formula, symmetry, system, functional, remark, result
cinnabar-type HgSe, -, "silicon dopant on a selenium site, dopant: Si, 16.7%", HSE06+D3(BJ), -, calculated E_gap (HOMO-LUMO) 0.000 eV
La2NiPtO6, C2/m, "Fe substituting for Ni, 1 in 4", DFT-HSE06, not the ground state, calculated E_gap (HOMO-LUMO) 1.897 eV; total magnetic moment per cell 10 Bohr magnetons; largest atomic spin magnetic moment 3.538 Bohr magnetons
orthorhombic GaIn3P3As, Amm2, "neutral gallium-on-arsenic antisite, 32-atom supercell", WC, -, calculated E_gap (HOMO-LUMO) 0.000 eV
monoclinic Sn3Al2Ba3, P21/m, "lanthanum dopant on a barium site (9-fold site), 1/12 substitution", DFT-r2SCAN, -, calculated E_gap (HOMO-LUMO) 0.000 eV
triclinic Hg10SSeTe8, P1, "neutral mercury vacancy (site 2 of 10), 40-atom supercell", DFT-r2SCAN, -, calculated E_gap (HOMO-LUMO) 0.000 eV
Ba2Y2Ge2O, I4/mmm, "P substituting for O, 1 in 5", DFT-PBEsol, -, calculated E_gap (HOMO-LUMO) 0.000 eV
monoclinic Hg2TeBr3, P21/c, "neutral interstitial lithium atom, 24-atom supercell", PBE0, -, calculated E_gap (HOMO-LUMO) 1.631 eV; total magnetic moment per cell 1 Bohr magnetons; largest atomic spin magnetic moment 0.314 Bohr magnetons
orthorhombic SnGe3Si6, Imm2, "neutral interstitial oxygen atom, 30-atom supercell", DFT-PBEsol, -, calculated E_gap (HOMO-LUMO) 0.070 eV
trigonal AlGa2NP2, P3m1, "indium dopant on an aluminum site (next to 1 N), dopant: In, 25%", N12-SX, -, calculated E_gap (HOMO-LUMO) 0.039 eV
β-K2SO4-type Ba2SiO4, -, "bismuth dopant on a silicon site, 1/4 substitution", DD-RSH-CAM, -, calculated E_gap (HOMO-LUMO) 3.858 eV; total magnetic moment per cell 1 Bohr magnetons; largest atomic spin magnetic moment 0.373 Bohr magnetons
rhombohedral Ga6InP5As2, R3m, "neutral phosphorus vacancy (site 5 of 5), 42-atom supercell", DFT-HSE06, -, calculated E_gap (HOMO-LUMO) 0.000 eV
diamond-cubic Ge, -, "substitutional lithium, dopant: Li, 3.12%", BLYP, -, calculated E_gap (HOMO-LUMO) 0.000 eV